DFT results

reaction Ru(acac)2(CO)* → Ru(acac)2* + CO* on Al-terminated RuAl(100), acac: acetylacetonate by RPBE//rev-vdW-DF2 (remark: the saddle has no imaginary mode on a rigid slab) => energy barrier for the surface reaction from the adsorbed initial state 1.86 eV
(Zn, V) co-doped layered hexagonal AlN with 33.3% Zn and 16.7% V on the cation sites, layers held flat, relaxed lattice parameters and positions (zero stress), one Al₂₄Zn₁₆V₈N₄₈ SQS, no configurational averaging by r²SCAN+rVV10 (remark: not checked against measurements) => lattice parameter a 3.320 Å, c 4.352 Å
low-density a-InGaZnO₄ model with ρ = 5.53 g·cm⁻³, O atom (bonded to 2 Ga and 1 Zn; 3.36 Å from the defect) at interstitial H (charge -1; as H on metal; nearest metals Ga at 1.7 Å, Ga at 2.0 Å, Zn at 2.9 Å, Ga at 2.9 Å and Ga at 3.4 Å) by DFT-r2SCAN (remark: not checked against measurements; a learned potential made the glass; usually not the lowest form at this charge; includes a lasting rearrangement of the glass; without the cell's charged background, about 0.2 eV higher per unit of positive charge; with the core hole its sign may differ) => initial-state O 1s binding energy relative to the average for oxygen in the defect-free film 0.34 eV, O 1s BE shift (initial state only, same atom, defective minus pristine) -0.07 eV
gaseous LaCl2(NEtMe), name: dichloro(ethylmethylamido)lanthanum by ωB97X-D3(BJ) => La partial atomic charge (Hirshfeld) 0.89 e, partial charge per Cl atom (Hirshfeld) -0.36 e, net charge on the NEtMe moiety from Hirshfeld population analysis -0.17 e
reaction CHNH₂* → NH₂* + CH* on Ru/Si-terminated CsCl-type RuSi(110) by rev-vdW-DF2 (remark: not checked against measurements) => energy change of the surface reaction, each species adsorbed on its own 0.05 eV
a free-standing (001) film of 6 cation layers cut from polar orthorhombic (Pca21) ZrO2, polar axis c, with 4 H2O taken up on each face per 27 Å² cell, faces named by its polarization as cut by HSE06 on r²SCAN+rVV10 geometries (remark: the same calculation in r2SCAN+rVV10 missed its lab check; the film left that phase as it relaxed, and what it became depends on the search; rough, as the bare film leaves this phase) => total-energy change on adsorption per H₂O added to the pristine slab (negative if stabilizing) -0.945 eV
gas-phase electron-impact dissociative ionization e + SnBr₂ → SnBr⁺ + Br + 2e by r²SCAN-D4//ωB97X-D3(BJ) (remark: not checked against measurements) => thermodynamic threshold energy at 0 K 10.58 eV
gas-phase dissociative ionization e⁻ + InHMeCl → InHMe + Cl⁺ + 2 e⁻ by ωB97M-V//ωB97X-D3(BJ) (remark: not checked against measurements) => thermodynamic threshold energy at 0 K 17.28 eV
gaseous SiCl2(OMe2)⁻, doublet, in loosely held pieces, anion of: dichloro(dimethyl ether)silicon by ωB97X-D3(BJ) => energy of zero-point vibrations 2.263 eV
rutile-type tantalum dioxide, structure optimized with r2SCAN by DFT-r2SCAN (remark: the lattice has imaginary phonons at 295 K in one or more functionals) => average Fermi velocity 6.13 ×10⁵ m/s
non-crystalline Si₃N₄ with 4.3 surface NH₂ and 4.3 surface NH per square nanometer, reaction NH2* + Si(nBu)(OH)3 → C4H11O3Si* + NH3 (Si(nBu)(OH)3 = butyltrihydroxysilane), supercell area 1.16 nm², p_gas = 10 Pa by transition-state theory on r²SCAN+rVV10 (remark: this method missed its lab check on sticking probabilities; its edge-sharing tetrahedra may be unusually reactive; one patch of a glass that a learned potential made; the slab has a lower form; with estimated vibrations) => E_a(from adsorbed state, 250 °C) in the Arrhenius rate law 1.11 eV, log10 of the prefactor of the reaction from the adsorbed state in s⁻¹ at 250 °C 12.3, log10 of the first-order rate constant for reaction of the adsorbed species, in s⁻¹, at 250 °C 1.6, log10(k_rev/s⁻¹) at 250 °C -0.9, log10 of the reaction probability at 250 °C -5.6
BaIrIn₂ (space group Cmcm, No. 63), relaxed using the r2SCAN functional, a the shortest axis and b the longest by PBEsol + Boltzmann transport with a constant mean free path (remark: the same calculation in r2SCAN missed its lab check; so anisotropic that a polycrystal's value can lie far from the mean) => apparent carrier density 1/(e·abs(⟨R_H⟩)) at 295 K 5.01 ×10²² cm⁻³, Hall mobility at 295 K normalized to a 1 nm mean free path 0.617 cm2/V·s
phosphosilicate glass with one P to eight Si (modelled as Si32P4O74), one N2 molecule, at one cell's bottleneck, in a ring of 8 Si, 2 P and 10 O atoms, centred 2.22 Å from the nearest atom of the undisturbed glass, closest contact N to O 2.73 Å, at the transition state by r²SCAN+rVV10 (remark: the glass is a bond-switching model) => net molecular charge (Bader) -0.02 e, intramolecular bond length 1.112 Å, maximum displacement d_max of any glass atom 1.03 Å, strain energy stored in the glass 0.61 eV
non-crystalline TiO₂ with 4.1 surface OH groups per square nanometer, TiCl4 adsorbed, slab cell with a surface area of 1.46 nm² by transition-state theory on optB88-vdW//r²SCAN+rVV10 (remark: not checked against measurements; one patch of a glass that a learned potential made; the adsorbed molecule has a nearly broken bond) => Arrhenius activation energy of molecular desorption at 250 °C 1.31 eV, 150 °C rate constant for desorption as the intact molecule, as log10(k/s⁻¹) 2.0, 250 °C rate constant for desorption as the intact molecule, as log10(k/s⁻¹) 5.0, 350 °C rate constant for desorption as the intact molecule, as log10(k/s⁻¹) 7.0, 450 °C rate constant for desorption as the intact molecule, as log10(k/s⁻¹) 8.4
product complex of the gas-phase reaction HfCp2Cl2 + Si(OH)(NH2)3 → Hf(OSi(NH2)3)CpCl2 + CpH, singlet; second reactant: a molecular model of a silanol on nitride; surface modeled: silicon nitride by ωB97X-D3(BJ) => d(H–C) for the bond formed by the reaction 1.11 Å, hydrogen-carbon bond order from Mayer analysis for the bond that the reaction forms 0.91
unsupported (111) nanosheet comprising 2 cationic layers of m-Hf₀.₅Zr₀.₅O₂ (P21/c), Hf and Zr ordered in alternating planes, 4 × (O → 2 F) per face per 49 Å² surface cell by HSE06 on r²SCAN+rVV10 geometries (remark: not checked against measurements; it may have no barrier to the lower form; only metastable; the k-mesh can miss a band edge) => IE (higher-E_vac face) 11.20 eV, ionisation energy I measured to the lower of the slab's two vacuum levels 11.18 eV, depth of the conduction band minimum below the higher of the two surface vacuum levels 4.90 eV, lower-vacuum-level-side electron affinity 4.88 eV, computed band gap (counting any surface states) 6.3 eV